Calculated properties

Within r²SCAN+U, potassium orthovanadate(110) in P2_13 is found to have an ionization potential of 5.3 eV.

Within Meep, on r²SCAN with the gap of HSE06, GaRbS2 in C2/c is found to have a wire-grid extinction ratio at 193 nm of 36.7 dB and a wire-grid transmittance at 193 nm of 23 %.